Computed values

* α-cristobalite SiO2(101) with 4.9 single silanols per nm², C atom (in a molecule with no bond to the surface; bonded to 2 H, C and Si) of intact adsorbed (3-aminopropyl)triethoxysilane, coverage 0.61 per nm²: HSE06 ΔSCF on r2SCAN+rVV10 geometries (remark: not checked against measurements) core-level C 1s binding-energy shift (relative to C bonded to 2 H, C and Si in gaseous APTES) 0.35 eV
* uncovered (110) face of molybdenum, C atom (bonded to H and 2 C, and to 2 Mo of the surface) of intact adsorbed hexafluoroacetylacetone (enol), surface coverage 0.89 nm⁻²: RPBE ΔSCF on r2SCAN+rVV10 geometries (remark: not checked against measurements) core-level C 1s binding-energy shift (relative to C bonded to H and 2 C in gaseous Hhfac, after adding the adsorbate-free surface's work function) -2.62 eV
* bare monoclinic HfO2(-111), C atom (in C6H16NSi; bonded to H, N and 2 C; one of 2 alike) of reacted SiH3(NiPr2) (split into C6H16NSi (on O) and H (on Hf)), coverage 0.76 per nm²: PBEsol ΔSCF on r2SCAN+rVV10 geometries (remark: not checked against measurements; other products may be lower) core-level C 1s binding-energy shift (relative to C bonded to H, N and 2 C in gaseous SiH3(NiPr2)) -0.33 eV
* bare Ru(0001), C atom (bonded to 3 H and C) of intact adsorbed Si(nPr)Cl3, coverage 0.99 per nm²: RPBE ΔSCF on r2SCAN+rVV10 geometries (remark: not checked against measurements; at best metastable, as a reacted form is lower) core-level C 1s binding-energy shift (relative to C bonded to 3 H and C in gaseous Si(nPr)Cl3, after adding the adsorbate-free surface's work function) -1.32 eV